Calculated properties

WF6 adsorbed on fluorinated monoclinic ZrO2(001), with 7.5 bridging F per nm² (coverage 0.93 per nm², intact) was studied in rev-vdW-DF2//r²SCAN+rVV10 (remark: not checked against measurements), where its adsorption energy (negative if bound) equals -0.86 eV.
H2 on N(CH3)2-covered, Al-terminated Al3Ti(110) (N(CH3)2 coverage 3.6 nm⁻²) (surface cell area 1.4 nm²) was studied in r²SCAN+rVV10//rev-vdW-DF2 (remark: the same calculation in rev-vdW-DF2 missed its lab check on clean surfaces), where its adsorption energy E_ads (negative = bound) equals -0.07 eV and its adsorption energy relative to that on the clean surface (positive = destabilized) equals -0.02 eV.
HNMe2 adsorbed on α-quartz SiO2(0001) with 9.7 F per nm² (molecularly adsorbed at 0.70 per nm²) was studied in rev-vdW-DF2//r²SCAN+rVV10 (remark: not checked against measurements), where its adsorption energy (negative if bound) equals -0.82 eV.
Within optB88-vdW//rev-vdW-DF2, fluorine adatom on Si-terminated WSi2(112) (tetragonal) bearing 14.5 preadsorbed fluorine atoms per square nanometre (surface cell area 1.24 nm²) (remark: the same calculation in rev-vdW-DF2 missed its lab check on clean surfaces; the surface itself rearranges; the layer rearranges into a lower form than its reference; may include a further rebuilding of the surface) is found to have an adsorption energy E_ads (negative = bound) of -4.24 eV and an adsorption energy relative to that on the clean surface (positive = destabilized) of 1.39 eV.
adsorbed atomic Cl on Si-terminated TaSi2(10-12) precovered with CH3O at 7.9 × 10¹⁴ cm⁻² (surface cell area 1.53 nm²) was studied in r²SCAN+rVV10//rev-vdW-DF2 (remark: the same calculation in rev-vdW-DF2 missed its lab check on clean surfaces; the surface itself rearranges; the layer rearranges into a lower form than its reference; an adsorbed state may be short-lived; the layer has a lower arrangement that the search missed; the search may have missed a lower arrangement of the layer; may include a further rebuilding of the surface), where its adsorption energy E_ads (negative = bound) equals -3.34 eV.
Within rev-vdW-DF2, Ir(Me-amd)(CO)2 adsorbed on Ir(111) precovered with 5.6 CO per nm² (1.61 nm² cell, Me-amd: N,N'-dimethylacetamidinate) (remark: this method missed its lab check on clean surfaces) is found to have an adsorption energy E_ads (negative = bound) of -2.56 eV and an adsorption energy relative to that on the clean surface (positive = destabilized) of 0.83 eV.
CH3 coadsorbed with a pre-existing acetylacetonate adlayer (2.5 acac per nm²) on an Al/Sc-terminated Al3Sc(111) slab (2.03 nm² cell, acac: acetylacetonate) was studied in rev-vdW-DF2 (remark: this method missed its lab check on clean surfaces), where its adsorption energy E_ads (negative = bound) equals -1.96 eV.
Within rev-vdW-DF2, Co(CO)4 on Si-terminated CoSi2(111) with 5.4 I atoms per nm² preadsorbed (surface cell area 1.12 nm²) (remark: this method missed its lab check on clean surfaces) is found to have an adsorption energy E_ads (negative = bound) of -1.29 eV and an adsorption energy relative to that on the clean surface (positive = destabilized) of 0.60 eV.
Within r²SCAN+rVV10//rev-vdW-DF2, ZrF3 adsorbed on Si-terminated ZrSi2(021) (axes c < a < b) (remark: the same calculation in rev-vdW-DF2 missed its lab check) is found to have an adsorption energy E_ads (negative = bound) of -3.27 eV and a formation energy w.r.t. Zr(s) + HF(g) + H2(g) of -6.72 eV.
Within ωB97M-V//r²SCAN+rVV10, SiH2I2 adsorbed on fluorinated anatase TiO2(101), with 5.2 terminal F and 5.2 bridging F per nm² (coverage 0.86 per nm², intact) (remark: not checked against measurements; at best metastable, as a reacted form is lower in r2SCAN+rVV10) is found to have an adsorption energy (negative if bound) of -0.47 eV.
Within rev-vdW-DF2, chd adsorbed on Rh(111) precovered with 1.9 (EtCp) per nm² (1.57 nm² cell, chd: 1,3-cyclohexadiene) (remark: this method missed its lab check on clean surfaces) is found to have an adsorption energy E_ads (negative = bound) of -2.06 eV.
NO/Ge(100)-(2×1)-H (one H bonded to each dimer atom) (molecularly adsorbed at 0.78 per nm²) was studied in r²SCAN+rVV10 (remark: not checked against measurements; at best metastable, as a reacted form is lower in r2SCAN+rVV10), where its adsorption energy (negative if bound) equals -0.23 eV.
Hf(CH3O)(MeCp)2(CH3) adsorbed on Si-terminated HfSi(210) (axes b < c < a) was studied in optB88-vdW//rev-vdW-DF2 (remark: the same calculation in rev-vdW-DF2 missed its lab check), where its adsorption energy E_ads (negative = bound) equals -2.05 eV and its E_form using solid Hf and CH4, H2O and H2 gases as references equals 8.98 eV.
CH3 adsorbed on Al/Ni-terminated NiAl(110) precovered with 1.2 iPr-amd per nm² (1.64 nm² cell, iPr-amd: N,N'-diisopropylacetamidinate) was studied in r²SCAN+rVV10//rev-vdW-DF2 (remark: the same calculation in rev-vdW-DF2 missed its lab check on clean surfaces), where its adsorption energy E_ads (negative = bound) equals -1.56 eV.
Within r²SCAN+rVV10, acetylacetone (enol) adsorbed on fluorinated α-Al2O3(1-102), with 8.2 terminal F and 8.2 bridging F per nm² (molecularly adsorbed at 0.82 per nm²) (remark: not checked against measurements; the surface is metastable, as it has a lower form; a bond of the surface opens) is found to have an adsorption energy (negative if bound) of -2.72 eV.
Within rev-vdW-DF2, Ru(acac)3 adsorbed on Ru(10-15) precovered with 4.1 CH3 per nm² (1.69 nm² cell, acac: acetylacetonate) (remark: this method missed its lab check on clean surfaces) is found to have an adsorption energy E_ads (negative = bound) of -3.19 eV and an adsorption energy relative to that on the clean surface (positive = destabilized) of 2.41 eV.
adsorbed WF6 on a GaN(0001) surface with H on 75% of the top Ga atoms (molecularly adsorbed at 0.95 per nm²) was studied in rev-vdW-DF2//r²SCAN+rVV10 (remark: not checked against measurements; the slab has an unscreened polarization field; a bond of the surface opens), where its adsorption energy (negative if bound) equals -0.55 eV.
Within rev-vdW-DF2//r²SCAN+rVV10, Cl2 on unpassivated AlN(10-10) (molecularly adsorbed at 1.08 per nm²) (remark: not checked against measurements; at best metastable, as a reacted form is lower in r2SCAN+rVV10) is found to have an adsorption energy (negative if bound) of -1.22 eV.
Within rev-vdW-DF2, RuH2(PF3)4 on CH3-covered, Al-terminated RuAl(100) (CH3 coverage 2.5 nm⁻²) (surface cell area 1.61 nm²) (remark: this method missed its lab check on clean surfaces; an adsorbed state may be short-lived) is found to have an adsorption energy E_ads (negative = bound) of -0.79 eV.
Within RPBE//rev-vdW-DF2, SiCl4 on Co/Si-terminated CoSi(100) with 3.4 preadsorbed PF3 per nm² (surface cell area 1.17 nm²) (remark: the same calculation in rev-vdW-DF2 missed its lab check on clean surfaces) is found to have an adsorption energy E_ads (negative = bound) of 0.61 eV and an adsorption energy relative to that on the clean surface (positive = destabilized) of 0.35 eV.
Ti(N(CH3)2)2Cl2 adsorbed on Si-terminated C54-TiSi2(111) precovered with 8.8 Cl per nm² (surface cell area 1.36 nm²) was studied in optB88-vdW//rev-vdW-DF2 (remark: the same calculation in rev-vdW-DF2 missed its lab check on clean surfaces; the surface itself rearranges; the layer rearranges into a lower form than its reference; the search may have missed a lower arrangement of the layer; may include a further rebuilding of the surface), where its adsorption energy E_ads (negative = bound) equals -0.78 eV.
Within HSE06-D3//r²SCAN+rVV10, H2 on unpassivated hexagonal La2O3(0001) (molecularly adsorbed at 0.83 per nm²) is found to have an adsorption energy (negative if bound) of -0.13 eV.
Al(CH3)3_ad on the RhAl(110) facet terminated by both Al and Rh and already bearing Cl adatoms at an areal density of 5.9 nm⁻² (surface cell area 1.01 nm²) was studied in RPBE//rev-vdW-DF2 (remark: the same calculation in rev-vdW-DF2 missed its lab check on clean surfaces; the layer rearranges into a higher form than its reference, and a lower one may exist), where its adsorption energy E_ads (negative = bound) equals 0.85 eV and its adsorption energy relative to that on the clean surface (positive = destabilized) equals 1.27 eV.
Within ωB97M-V//r²SCAN+rVV10, WF6 on β-Si3N4(0001) (6.0 Cl/nm², 6.0 NH/nm²) (molecularly adsorbed at 0.67 per nm²) (remark: not checked against measurements; at best metastable, as a reacted form is lower in r2SCAN+rVV10) is found to have an adsorption energy (negative if bound) of -0.24 eV.